Computed values

| Compound | Space group | Theory | Density [g/cm³] | Energy above competing phases [meV/atom] | Cohesive energy [eV/atom] | States at Fermi level [per eV per atom] |
|---|---|---|---|---|---|---|
| NaSr<sub>2</sub>Ni<sub>4</sub>Al<sub>2</sub>Si<sub>2</sub> | No. 123 | r2SCAN meta-GGA | 4.07 | 33 | 4.13 | 0.60 |